Calculated properties

HSE06+D3(BJ) predicts that a freestanding sheet of GeBiTe<sub>3</sub> (P-31m) (layer count 2) has a theoretical minimum direct energy gap of 1.427 eV and a hole effective mass m<sub>h</sub>* harmonically averaged over directions of 0.549 m_0. HSE06 predicts that a freestanding sheet of PtSnMoS<sub>6</sub> (P312) (1-layer-thick film) has a theoretical minimum direct energy gap of 0.696 eV. HSEsol predicts that the (010) face of TlF<sub>3</sub> (Pnma) (10.6 Å thick film) has a theoretical minimum direct energy gap of 3.431 eV. HSEsol predicts that the (100) face of Ge<sub>5</sub>Si (C2/m) (11.9 Å thick hydrogen-passivated film) has a theoretical minimum direct energy gap of 1.500 eV. HSE06 predicts that SrV<sub>2</sub>O<sub>6</sub> (C2/m) has a theoretical minimum direct energy gap of 4.153 eV. HISS predicts that the (100) face of Cd<sub>5</sub>OS<sub>4</sub> (I-4m2) (4.1 Å thick film) (remark: doubtful: the cells may differ in a second way, such as a distortion that only some of them made, so their differences needn't come from the stated change) has a theoretical minimum direct energy gap of 2.946 eV. HSE06 predicts that the (100) surface of Na2PtS2 (Cmc21) (3.6 Å film) has a theoretical minimum direct energy gap of 2.039 eV. HSE06 predicts that the (001) face of In<sub>2</sub>HfCl<sub>2</sub>Br<sub>4</sub> (C2/m) (11.9 Å thick film) has a theoretical minimum direct energy gap of 3.917 eV. HISS predicts that the (010) face of Mg<sub>3</sub>S<sub>2</sub>Se (Cc) (12.2 Å thick film) has a theoretical minimum direct energy gap of 4.501 eV. HISS predicts that the (010) face of ordered In<sub>0.8</sub>Ga<sub>0.2</sub>P<sub>0.2</sub>As<sub>0.8</sub> (Cm) (6.3 Å thick film) has a theoretical minimum direct energy gap of 1.569 eV. r2SCAN+D3(BJ)+SOC gives LuH<sub>2</sub>O<sub>2</sub>Cl (P2<sub>1</sub>/m) a theoretical minimum direct energy gap of 5.356 eV. HSE06 gives ordered CdS<sub>0.75</sub>Se<sub>0.25</sub> (Pmn2<sub>1</sub>) a theoretical minimum direct energy gap of 1.995 eV.